Computed values

diffusion Monte Carlo on cohesion (with LDA's fixed nodes) gives tetragonal LiOH in P4/nmm, no. 129 a cohesive energy by diffusion Monte Carlo of 3.94 eV per atom. Experiment gives it a cohesive energy of 1111.1 kJ/mol (standard enthalpy of atomisation at 298 K).
diffusion Monte Carlo on cohesion (with LDA's fixed nodes) gives rhombohedral Cs4(CN)I3 in R3m, no. 160 a cohesive energy by diffusion Monte Carlo of 3.52 eV per atom.
diffusion Monte Carlo on cohesion (with LDA's fixed nodes) predicts that CaScCCl in P63mc has a cohesive energy by diffusion Monte Carlo of 4.77 eV per atom.
diffusion Monte Carlo on cohesion (with LDA's fixed nodes) predicts that orthorhombic LiBeSbO4 in Pnma, no. 62 has a cohesive energy by diffusion Monte Carlo of 4.91 eV per atom.
diffusion Monte Carlo on cohesion (with LDA's fixed nodes) predicts that BeTe in F-43m has a cohesive energy by diffusion Monte Carlo of 3.40 eV per atom. Measurements on it find a cohesive energy of 661 kJ/mol, or 3.43 eV per atom (heats of formation).
diffusion Monte Carlo on cohesion (with LDA's fixed nodes) gives monoclinic Mg3B6C8 in C2/c, no. 15 a cohesive energy by diffusion Monte Carlo of 6.13 eV per atom.
diffusion Monte Carlo on cohesion (with LDA's fixed nodes) predicts that Be37Si5P26 in C222 has a cohesive energy by diffusion Monte Carlo of 3.76 eV per atom.
diffusion Monte Carlo on cohesion (with LDA's fixed nodes) gives B8 BaO a cohesive energy by diffusion Monte Carlo of 5.10 eV per atom. Experiment gives BaO (Fm-3m) a cohesive energy of 5.09 eV per atom.
diffusion Monte Carlo on cohesion (with LDA's fixed nodes) predicts that rhombohedral Ba3B2Se6 in R-3c, no. 167 has a cohesive energy by diffusion Monte Carlo of 4.45 eV per atom.
diffusion Monte Carlo on cohesion (with LDA's fixed nodes) gives hexagonal CaSe in P63/mmc, no. 194 a cohesive energy by diffusion Monte Carlo of 4.51 eV per atom. In the lab, CaSe (Fm-3m) shows a cohesive energy of 776 kJ/mol (heats of formation).
diffusion Monte Carlo on cohesion (with LDA's fixed nodes) predicts that SrBr2 in P42/mnm has a cohesive energy by diffusion Monte Carlo of 3.94 eV per atom. Measurements on SrBr2 (P4/n) find a cohesive energy of 263.6 kcal/mol, or 3.81 eV per atom.
diffusion Monte Carlo on cohesion (with LDA's fixed nodes) gives Zr3SiO8 in I-42m a cohesive energy by diffusion Monte Carlo of 7.32 eV per atom.
diffusion Monte Carlo on cohesion (with LDA's fixed nodes) gives orthorhombic MgB2C2 in Pnnm, no. 58 a cohesive energy by diffusion Monte Carlo of 5.98 eV per atom.
diffusion Monte Carlo on cohesion (with LDA's fixed nodes) gives tetragonal NaCaSb in P4/nmm, no. 129 a cohesive energy by diffusion Monte Carlo of 2.70 eV per atom.
diffusion Monte Carlo on cohesion (with LDA's fixed nodes) predicts that cubic SrC2 in Pa-3, no. 205 has a cohesive energy by diffusion Monte Carlo of 5.74 eV per atom.
diffusion Monte Carlo on cohesion (with LDA's fixed nodes) predicts that Na2B6Se3 in R-3c has a cohesive energy by diffusion Monte Carlo of 4.57 eV per atom.
diffusion Monte Carlo on cohesion (with LDA's fixed nodes) gives tetragonal LaMgGaTe4 in I-4, no. 82 a cohesive energy by diffusion Monte Carlo of 3.78 eV per atom.
diffusion Monte Carlo on cohesion (with LDA's fixed nodes) gives hexagonal Sc2Be2C2S in P63/mmc, no. 194 a cohesive energy by diffusion Monte Carlo of 5.61 eV per atom.
diffusion Monte Carlo on cohesion (with LDA's fixed nodes) predicts that SiF4 in I-43m has a cohesive energy by diffusion Monte Carlo of 5.09 eV per atom.
diffusion Monte Carlo on cohesion (with LDA's fixed nodes) predicts that hexagonal LiCl in P63/mmc, no. 194 has a cohesive energy by diffusion Monte Carlo of 3.57 eV per atom. When LiCl (Fm-3m) is measured, the cohesive energy is 682 kJ/mol (heats of formation).
diffusion Monte Carlo on cohesion (with LDA's fixed nodes) predicts that hexagonal Mg19SbC2ON7S2 in P63/mmc, no. 194 has a cohesive energy by diffusion Monte Carlo of 3.59 eV per atom.
diffusion Monte Carlo on cohesion (with LDA's fixed nodes) predicts that monoclinic AlP3O6N2 in C2, no. 5 has a cohesive energy by diffusion Monte Carlo of 5.43 eV per atom.
diffusion Monte Carlo on cohesion (with LDA's fixed nodes) gives BaAl(BO3)F2 in P-62c a cohesive energy by diffusion Monte Carlo of 6.21 eV per atom.
diffusion Monte Carlo on cohesion (with LDA's fixed nodes) gives cubic LiScSi in F-43m, no. 216 a cohesive energy by diffusion Monte Carlo of 3.66 eV per atom.